Simulation summary

trirutile-type Bi₂MgO₆, +2% isotropic strain within the (001) plane; DFT-PBEsol; V/N 13.2 Å³/atom
MgCu₃ (space group Pm3̄m); DFT-HSE06; V/N 13.5 Å³/atom
Sc2Ni3MnGe4 (space group P-4m2), on the lattice of Y2Ni3MnGe4; DFT-PBEsol; average distance from each atom to its closest neighbor 2.482 Å; mean Sc-site bond distance (CN = 16) 3.109 Å
C₅H₃I₂N (space group Fmm2); GW (G₀W₀@r²SCAN); calculated electronic band gap 5.08 eV
TaRuCo2 (space group I4/mmm), +1.6% biaxial strain in the (001) plane, other dimensions held; DFT (LDA); density of states within about 0.2 eV of the Fermi energy 0.941 states/eV per atom; mean carrier speed at the Fermi energy 2.707 10⁵ m/s
Pd₅Ir (space group C2/m); DFT-PBEsol (remark: doubtful); density of states within about 0.2 eV of the Fermi energy 1.730 states/eV per atom
CaBr₂ (space group R3̄m), keeping the SrBr₂ lattice; r²SCAN+rVV10; average distance from each atom to its closest neighbor 2.991 Å; mean Ca-site bond distance (CN = 6) 2.993 Å
TlHg₂LiO₄ (space group I4̄2m); DFT-PBEsol (remark: doubtful: the cell is unstable against strain in DFT); C11 70.10 GPa; C12 67.41 GPa; C13 73.21 GPa; C33 103.3 GPa; C44 -44.54 GPa